theta-Al2O3 (C2/m), N on O's site next to N on O's site, charge +1, spin 1/2, on the O site with 3 Al at a mean 1.79 Å and the O site with 3 Al at a mean 1.79 Å, about C2h symmetry, nucleus: Al with 4 O at 1.75 to 1.80 Å, 4.56 Å from the atom with the most spin, mean of 4 alike by HSE (remark: this charge is never the stable one) -> ²⁷Al CQ 6.04 MHz, nuclear quadrupole coupling asymmetry η 0.40, Voronoi atomic spin population ρ 0.001 electrons
aluminium nitride, Li_Al–O_N, charge 0, spin 1/2, about Cs symmetry, nucleus: Al with 4 N at 1.87 to 1.91 Å, 1.89 Å from the atom with the most spin, mean of 2 alike by r2SCAN on HSE06 geometries -> ²⁷Al CQ 5.18 MHz, Voronoi atomic spin population ρ -0.005 electrons